Simulation summary

Within HISS, a defect pair of a Ga monovacancy and interstitial H (V_Ga–H_i) in β-Ga2O3 (C2/m, #12) (on the Ga site with 4 O neighbours at a mean 1.84 Å, net spin 1 μB at charge +1 and 2 μB at charge 0, in a metastable form at charge +1) (remark: may be a broken-symmetry spin state; one charge is never the lowest (negative U); the spin is unsure; the host also self-traps holes; such values missed their lab check) is found to have a vertical PL energy, valence band hole captured by the defect at q = 0 of 0.16 eV and an optical ionization energy (vertical) for hole detrapping from charge +1 of 3.08 eV.